First-principles data

With r²SCAN, we obtain for NaCl in Fm-3m (under [111] uniaxial tensile stress) (remark: past the first instability in r2SCAN) a shortest interatomic distance d(Na–Cl) at the highest stress for pairs that were neighbours before straining of 3.37 angstrom and a largest separation of initially neighbouring sodium and chlorine atoms at the highest stress reached of 3.37 angstrom.